Simulation summary

[HSE06 + spin-orbit coupling] ordered BeSiAs1.5P0.5 in C2, monoclinic, free carriers (electrons): thermoelectric power at 600 K and a carrier density of 1e+18 cm⁻³ = -555 uV/K, thermoelectric power at 600 K and a carrier density of 1e+19 cm⁻³ = -360 uV/K, thermoelectric power at 600 K and a carrier density of 1e+20 cm⁻³ = -185 uV/K, thermoelectric power at 600 K and a carrier density of 1e+21 cm⁻³ = -70 uV/K
[r2SCAN + spin-orbit coupling] Zr3N4 in Pnma, holes: thermoelectric power at 600 K and a carrier density of 1e+18 cm⁻³ = 585 uV/K, thermoelectric power at 600 K and a carrier density of 1e+19 cm⁻³ = 388 uV/K, thermoelectric power at 600 K and a carrier density of 1e+20 cm⁻³ = 205 uV/K, thermoelectric power at 600 K and a carrier density of 1e+21 cm⁻³ = 84 uV/K
[HSE06 + spin-orbit coupling] Ca2Sb2O7 (calcium pyroantimonate) in Imma, orthorhombic, hole-type charge carriers: thermoelectric power at 600 K and a carrier density of 1e+18 cm⁻³ = 758 uV/K, thermoelectric power at 600 K and a carrier density of 1e+19 cm⁻³ = 559 uV/K, thermoelectric power at 600 K and a carrier density of 1e+20 cm⁻³ = 362 uV/K, thermoelectric power at 600 K and a carrier density of 1e+21 cm⁻³ = 172 uV/K
[r2SCAN + spin-orbit coupling] cubic perovskite RbHgF3 in Pm-3m, holes (remark: The undoped crystal's own electrons and holes change the coefficient by 10 μV/K or more up to 10¹⁸ per cm³ at 900 K, and the second set's often at heavier doping and lower temperature too. Those values hang on the gap, and on giving electrons and holes the same relaxation time. r2SCAN usually makes a gap too narrow. HSE06 gives these bands a gap of 2.21 eV): thermoelectric power at 600 K and a carrier density of 1e+18 cm⁻³ = 738 uV/K, thermoelectric power at 600 K and a carrier density of 1e+19 cm⁻³ = 539 uV/K, thermoelectric power at 600 K and a carrier density of 1e+20 cm⁻³ = 341 uV/K, thermoelectric power at 600 K and a carrier density of 1e+21 cm⁻³ = 144 uV/K
[r2SCAN + spin-orbit coupling] cubic yttrium oxide fluoride in F-43m, cubic, hole-type charge carriers: thermoelectric power at 600 K and a carrier density of 1e+18 cm⁻³ = 959 uV/K, thermoelectric power at 600 K and a carrier density of 1e+19 cm⁻³ = 760 uV/K, thermoelectric power at 600 K and a carrier density of 1e+20 cm⁻³ = 562 uV/K, thermoelectric power at 600 K and a carrier density of 1e+21 cm⁻³ = 365 uV/K
[r2SCAN + spin-orbit coupling] Li5SbO5 in C2/m, monoclinic, free carriers (electrons): thermoelectric power at 600 K and a carrier density of 1e+18 cm⁻³ = -510 uV/K, thermoelectric power at 600 K and a carrier density of 1e+19 cm⁻³ = -314 uV/K, thermoelectric power at 600 K and a carrier density of 1e+20 cm⁻³ = -137 uV/K
[r2SCAN + spin-orbit coupling] M-LiTa3O8, hole-type charge carriers: thermoelectric power at 600 K and a carrier density of 1e+18 cm⁻³ = 749 uV/K, thermoelectric power at 600 K and a carrier density of 1e+19 cm⁻³ = 551 uV/K, thermoelectric power at 600 K and a carrier density of 1e+20 cm⁻³ = 354 uV/K, thermoelectric power at 600 K and a carrier density of 1e+21 cm⁻³ = 172 uV/K
[r2SCAN + spin-orbit coupling] BaSr2ZrO5 in Immm, orthorhombic, free carriers (electrons): thermoelectric power at 600 K and a carrier density of 1e+18 cm⁻³ = -631 uV/K, thermoelectric power at 600 K and a carrier density of 1e+19 cm⁻³ = -433 uV/K, thermoelectric power at 600 K and a carrier density of 1e+20 cm⁻³ = -242 uV/K, thermoelectric power at 600 K and a carrier density of 1e+21 cm⁻³ = -88 uV/K
[r2SCAN + spin-orbit coupling] AgIn5Se8 in P-42m, tetragonal, free carriers (electrons) (remark: The undoped crystal's own electrons and holes change the coefficient by 10 μV/K or more up to 10¹⁸ per cm³ at 900 K, and the second set's often at heavier doping and lower temperature too. Those values hang on the gap, and on giving electrons and holes the same relaxation time. r2SCAN usually makes a gap too narrow. HSE06 gives these bands a gap of 1.19 eV): thermoelectric power at 600 K and a carrier density of 1e+18 cm⁻³ = -330 uV/K, thermoelectric power at 600 K and a carrier density of 1e+19 cm⁻³ = -154 uV/K, thermoelectric power at 600 K and a carrier density of 1e+20 cm⁻³ = -51 uV/K
[HSE06 + spin-orbit coupling] GeO (germanous oxide) in Pca2_1, orthorhombic, free carriers (electrons): thermoelectric power at 600 K and a carrier density of 1e+18 cm⁻³ = -715 uV/K, thermoelectric power at 600 K and a carrier density of 1e+19 cm⁻³ = -517 uV/K, thermoelectric power at 600 K and a carrier density of 1e+20 cm⁻³ = -323 uV/K, thermoelectric power at 600 K and a carrier density of 1e+21 cm⁻³ = -152 uV/K
[HSE06 + spin-orbit coupling] TeSe4 in Cc, monoclinic, free carriers (electrons): thermoelectric power at 600 K and a carrier density of 1e+18 cm⁻³ = -692 uV/K, thermoelectric power at 600 K and a carrier density of 1e+19 cm⁻³ = -494 uV/K, thermoelectric power at 600 K and a carrier density of 1e+20 cm⁻³ = -296 uV/K, thermoelectric power at 600 K and a carrier density of 1e+21 cm⁻³ = -107 uV/K
[HSE06 + spin-orbit coupling] MgTiNi2Sb2 in I-42d, tetragonal, free carriers (electrons): thermoelectric power at 600 K and a carrier density of 1e+18 cm⁻³ = -392 uV/K, thermoelectric power at 600 K and a carrier density of 1e+19 cm⁻³ = -465 uV/K, thermoelectric power at 600 K and a carrier density of 1e+20 cm⁻³ = -276 uV/K, thermoelectric power at 600 K and a carrier density of 1e+21 cm⁻³ = -113 uV/K
[r2SCAN + spin-orbit coupling] Sr3W2O9 in R-3c, holes: thermoelectric power at 600 K and a carrier density of 1e+18 cm⁻³ = 711 uV/K, thermoelectric power at 600 K and a carrier density of 1e+19 cm⁻³ = 513 uV/K, thermoelectric power at 600 K and a carrier density of 1e+20 cm⁻³ = 315 uV/K, thermoelectric power at 600 K and a carrier density of 1e+21 cm⁻³ = 124 uV/K
[HSE06 + spin-orbit coupling] rhombohedral C3S, hole-type charge carriers: thermoelectric power at 600 K and a carrier density of 1e+18 cm⁻³ = 744 uV/K, thermoelectric power at 600 K and a carrier density of 1e+19 cm⁻³ = 545 uV/K, thermoelectric power at 600 K and a carrier density of 1e+20 cm⁻³ = 347 uV/K, thermoelectric power at 600 K and a carrier density of 1e+21 cm⁻³ = 154 uV/K
[r2SCAN + spin-orbit coupling] SrSe2 in I4/mcm, tetragonal, free carriers (electrons) (remark: The undoped crystal's own electrons and holes change the coefficient by 10 μV/K or more up to 10¹⁸ per cm³ at 900 K, and the second set's often at heavier doping and lower temperature too. Those values hang on the gap, and on giving electrons and holes the same relaxation time. r2SCAN usually makes a gap too narrow. HSE06 gives these bands a gap of 1.47 eV): thermoelectric power at 600 K and a carrier density of 1e+18 cm⁻³ = -693 uV/K, thermoelectric power at 600 K and a carrier density of 1e+19 cm⁻³ = -495 uV/K, thermoelectric power at 600 K and a carrier density of 1e+20 cm⁻³ = -302 uV/K, thermoelectric power at 600 K and a carrier density of 1e+21 cm⁻³ = -140 uV/K
[r2SCAN + spin-orbit coupling] Cs2SnSe3 in C2/m, monoclinic, free carriers (electrons): thermoelectric power at 600 K and a carrier density of 1e+18 cm⁻³ = -683 uV/K, thermoelectric power at 600 K and a carrier density of 1e+19 cm⁻³ = -485 uV/K, thermoelectric power at 600 K and a carrier density of 1e+20 cm⁻³ = -290 uV/K, thermoelectric power at 600 K and a carrier density of 1e+21 cm⁻³ = -110 uV/K
[HSE06 + spin-orbit coupling] Ga2GeTe in I-42d, tetragonal, hole-type charge carriers: thermoelectric power at 600 K and a carrier density of 1e+18 cm⁻³ = 513 uV/K, thermoelectric power at 600 K and a carrier density of 1e+19 cm⁻³ = 321 uV/K, thermoelectric power at 600 K and a carrier density of 1e+20 cm⁻³ = 158 uV/K, thermoelectric power at 600 K and a carrier density of 1e+21 cm⁻³ = 64 uV/K
[HSE06 + spin-orbit coupling] stannite-type Cu2HgSnTe4, free carriers (electrons): thermoelectric power at 600 K and a carrier density of 1e+18 cm⁻³ = -155 uV/K, thermoelectric power at 600 K and a carrier density of 1e+19 cm⁻³ = -215 uV/K, thermoelectric power at 600 K and a carrier density of 1e+20 cm⁻³ = -87 uV/K
[HSE06 + spin-orbit coupling] CaMgSi2O6 (calcium magnesium disilicate) in C2/c, monoclinic, free carriers (electrons): thermoelectric power at 600 K and a carrier density of 1e+18 cm⁻³ = -488 uV/K, thermoelectric power at 600 K and a carrier density of 1e+19 cm⁻³ = -293 uV/K, thermoelectric power at 600 K and a carrier density of 1e+20 cm⁻³ = -120 uV/K
[HSE06 + spin-orbit coupling] ordered Mg0.875Cd0.0625Zn0.0625O in Pmmm, orthorhombic, free carriers (electrons): thermoelectric power at 600 K and a carrier density of 1e+18 cm⁻³ = -448 uV/K, thermoelectric power at 600 K and a carrier density of 1e+19 cm⁻³ = -255 uV/K, thermoelectric power at 600 K and a carrier density of 1e+20 cm⁻³ = -94 uV/K
[HSE06 + spin-orbit coupling] Y4N2Te2Se in C2/m, monoclinic, hole-type charge carriers: thermoelectric power at 600 K and a carrier density of 1e+18 cm⁻³ = 578 uV/K, thermoelectric power at 600 K and a carrier density of 1e+19 cm⁻³ = 381 uV/K, thermoelectric power at 600 K and a carrier density of 1e+20 cm⁻³ = 192 uV/K, thermoelectric power at 600 K and a carrier density of 1e+21 cm⁻³ = 49 uV/K
[HSE06 + spin-orbit coupling] B1 sodium iodide, free carriers (electrons): thermoelectric power at 600 K and a carrier density of 1e+18 cm⁻³ = -416 uV/K, thermoelectric power at 600 K and a carrier density of 1e+19 cm⁻³ = -224 uV/K, thermoelectric power at 600 K and a carrier density of 1e+20 cm⁻³ = -76 uV/K
[r2SCAN + spin-orbit coupling] MgC2S2O6F6 (Mg(OTf)2) in R-3, rhombohedral, hole-type charge carriers (remark: The holes are so heavy that they may hop rather than move in bands, which the calculation assumes): thermoelectric power at 600 K and a carrier density of 1e+18 cm⁻³ = 879 uV/K, thermoelectric power at 600 K and a carrier density of 1e+19 cm⁻³ = 680 uV/K, thermoelectric power at 600 K and a carrier density of 1e+20 cm⁻³ = 482 uV/K, thermoelectric power at 600 K and a carrier density of 1e+21 cm⁻³ = 281 uV/K
[HSE06 + spin-orbit coupling] AgNbO(SeO3)2 in Cmcm, electrons: thermoelectric power at 600 K and a carrier density of 1e+18 cm⁻³ = -735 uV/K, thermoelectric power at 600 K and a carrier density of 1e+19 cm⁻³ = -536 uV/K, thermoelectric power at 600 K and a carrier density of 1e+20 cm⁻³ = -339 uV/K, thermoelectric power at 600 K and a carrier density of 1e+21 cm⁻³ = -150 uV/K